DFT results

* clean Mo(110), surface Mo atom (bonded to 10 Mo, and to O of the adsorbate; 0.1 Å above the adsorbate-free surface's top heavy atom) beside the adsorbed product of the step CoCp(CO)2 → Co(C5H5)(CO)* + CO*, adsorbate coverage of 0.89 per nm²: PBEsol ΔSCF on r2SCAN+rVV10 geometries (remark: its lab check passed, but had no case like this; the product may have lower forms) Mo 3d5/2 core-level binding energy relative to E$_F$ (calibrated against one experimental peak) 227.85 eV, ΔBE(Mo 3d5/2) vs. the substrate peak -0.04 eV